Simulation summary

## (110)-oriented TaSe4 surface [P4/mcc, #124], t_film = 12.5 Å
GAM results
work function: 3.80 eV